Calculated properties

| Formula | Case | Theory | Remark | Result |
|---|---|---|---|---|
| amorphous InGaZnO4 | H atom (of a hydroxyl; nearest O at 0.986 and 1.73 Å; its O has Ga at 2.01 Å (which has 5 O), In at 2.18 Å (4 O)) at interstitial H (charge -1; as a hydroxyl; nearest metals Zn at 2.3 Å, Ga at 2.3 Å, In at 2.6 Å, Ga at 2.7 Å and Ga at 3.2 Å) | HSE06 on r2SCAN geometries | such values missed their lab check, which had only other elements; a learned potential made the glass; it may ionize in a larger cell; metals trap two of the electrons, and in HSE06 such forms are almost never as stable as charge +1; includes a lasting rearrangement of the glass | C_Q (e²qQ/h) of ²H 0.228 MHz; ηQ 0.07 |
| α-cristobalite SiO2(101) with 4.9 Si-CH3 per nm² | etch step (*O)3Si(CH3) + H2O(g) → (*O)3Si(OH) + CH4(g) (H2O replacing CH3), 1.63 nm² cell | r2SCAN+rVV10 | not checked against measurements | initial-state adsorption energy Ead (negative for binding) -0.41 eV; ΔE_rxn with reactants and products at infinite separation -1.21 eV; E(adsorbed products) − E(separated reactants) -1.30 eV; E_des of the gaseous product 0.09 eV |